Simulation summary

Ba2AuBi3 (Pmm2)
functional: r²SCAN+rVV10
principal component of the electric field gradient at the gold site: 25.3 ×10²¹ V/m²
asymmetry parameter η of the Au EFG tensor: 0.70
magnitude of the Au quadrupole coupling constant: 335 MHz
frequency of the uppermost Au NQR line: 181 MHz

BaCe₂CuSe₅ (I4/mcm)
functional: r²SCAN+rVV10
barycentre of the filled part of the Cu 3d band referenced to the valence band edge E_v: -2.09 eV
number of electrons in occupied 4p states per Se atom: 4.7
barycentre of the filled part of the Se 4p band referenced to the valence band edge E_v: -2.64 eV

O₆ReSr₂Yb (Fm3̄m)
functional: DFT-HSE06
theoretical E_g: 0.2 eV

MnO₄Sn (Cmmm)
functional: r²SCAN+U
rms vibrational amplitude of O in the a direction at 298 K: 0.073 Å
rms displacement of O along the b axis at 298 K: 0.079 Å
rms displacement of O along c at 298 K: 0.061 Å

Bi₆GeSe₁₀ (R3̄m), conduction-band electrons
functional: r²SCAN+SOC
remark: The undoped crystal's own electrons and holes change the coefficient by 10 μV/K or more up to 10¹⁸ per cm³ at 300 K, up to 10¹⁹ at 600 K and up to 10¹⁹ at 900 K, and the second set's often at heavier doping and lower temperature too. Those values hang on the gap, and on giving electrons and holes the same relaxation time. r2SCAN usually makes a gap too narrow. HSE06 gives these bands a gap of 0.18 eV
maximum PF/τ at 300 K with a Seebeck coefficient of at least 100 μV/K in magnitude: 1.4 ×10¹⁰ W/(m K² s)
maximum PF/τ at 600 K with a Seebeck coefficient of at least 100 μV/K in magnitude: 5.0 ×10¹⁰ W/(m K² s)

FeNiSb₂Ti₂ (R3m), conduction-band electrons
functional: HSE06+SOC
absolute Seebeck coefficient S(T = 900 K) at doping level N = 1e+18 cm⁻³: -809 μV K⁻¹
absolute Seebeck coefficient S(T = 900 K) at doping level N = 1e+19 cm⁻³: -647 μV K⁻¹
absolute Seebeck coefficient S(T = 900 K) at doping level N = 1e+20 cm⁻³: -449 μV K⁻¹
absolute Seebeck coefficient S(T = 900 K) at doping level N = 1e+21 cm⁻³: -250 μV K⁻¹

NiAu2Zn5 (I4/mmm), 197Au Mössbauer spectrum
functional: DFT-r2SCAN
quadrupole splitting (QS) at the Au site: -0.08 mm/s

Cu₂Fe₂O₅Se₂Sr₃ (I4/mmm)
functional: r²SCAN+SOC
magnetic anisotropy energy density: -0.27 MJ/m³
magnetocrystalline anisotropy energy: -0.18 meV per magnetic atom